DFT results

NiPt₂Cu₄ (space group P1, triclinic) / DFT (r2SCAN) / mean atoms-in-molecules (AIM) charge on Ni: 0.19 e / mean atoms-in-molecules (AIM) charge on Pt: -0.50 e / mean atoms-in-molecules (AIM) charge on Cu: 0.20 e
CaPd₂Al₃ (space group P6/mmm, hexagonal) / DFT (r2SCAN) / mean atoms-in-molecules (AIM) charge on Ca: 1.40 e / mean atoms-in-molecules (AIM) charge on Pd: -2.24 e / mean atoms-in-molecules (AIM) charge on Al: 1.03 e
Zr₃Ni₁₂Ga (space group P4/mmm, tetragonal) / DFT (r2SCAN) / mean atoms-in-molecules (AIM) charge on Zr: 1.57 e / mean atoms-in-molecules (AIM) charge on Ni: -0.43 e / mean atoms-in-molecules (AIM) charge on Ga: 0.43 e
Ca3PtCu (space group Pmmn) / DFT (r2SCAN) / mean atoms-in-molecules (AIM) charge on Ca: 1.27 e / mean atoms-in-molecules (AIM) charge on Pt: -2.34 e / mean atoms-in-molecules (AIM) charge on Cu: -1.48 e
C15H8Br2O3 (space group P-1) / r²SCAN+rVV10 / mean atoms-in-molecules (AIM) charge on C: 0.16 e / mean atoms-in-molecules (AIM) charge on H: 0.16 e / mean atoms-in-molecules (AIM) charge on O: -1.18 e / mean atoms-in-molecules (AIM) charge on Br: -0.09 e
La2WO6 (space group P212121) / DFT (r2SCAN) / mean atoms-in-molecules (AIM) charge on La: 2.22 e / mean atoms-in-molecules (AIM) charge on W: 3.12 e / mean atoms-in-molecules (AIM) charge on O: -1.26 e
BaIr₄Ga₆ (space group P6̄m2, hexagonal) / DFT (r2SCAN) / mean atoms-in-molecules (AIM) charge on Ba: 1.22 e / mean atoms-in-molecules (AIM) charge on Ir: -1.15 e / mean atoms-in-molecules (AIM) charge on Ga: 0.56 e
Lu₆RuO₁₂ (space group R3̄, rhombohedral) / DFT (r2SCAN) / mean atoms-in-molecules (AIM) charge on Lu: 2.22 e / mean atoms-in-molecules (AIM) charge on Ru: 2.23 e / mean atoms-in-molecules (AIM) charge on O: -1.29 e
Hf₂Pd₉Al (space group P4/mmm, tetragonal) / DFT (r2SCAN) / mean atoms-in-molecules (AIM) charge on Hf: 1.85 e / mean atoms-in-molecules (AIM) charge on Pd: -0.59 e / mean atoms-in-molecules (AIM) charge on Al: 1.60 e
IrPdGe₂ (space group Pmc2₁, orthorhombic) / DFT (r2SCAN) / mean atoms-in-molecules (AIM) charge on Ir: -0.66 e / mean atoms-in-molecules (AIM) charge on Pd: -0.34 e / mean atoms-in-molecules (AIM) charge on Ge: 0.50 e
C₁₂H₂₈Cs₂MgN₁₂O₂₂ (space group P1̄, triclinic) / r²SCAN+rVV10 / mean atoms-in-molecules (AIM) charge on Cs: 0.92 e / mean atoms-in-molecules (AIM) charge on Mg: 1.78 e / mean atoms-in-molecules (AIM) charge on C: 1.97 e / mean atoms-in-molecules (AIM) charge on O: -1.28 e / mean atoms-in-molecules (AIM) charge on N: -1.34 e / mean atoms-in-molecules (AIM) charge on H: 0.60 e
Pd6AgAu3 (space group P21/m) / DFT (r2SCAN) / mean atoms-in-molecules (AIM) charge on Pd: 0.03 e / mean atoms-in-molecules (AIM) charge on Ag: 0.18 e / mean atoms-in-molecules (AIM) charge on Au: -0.13 e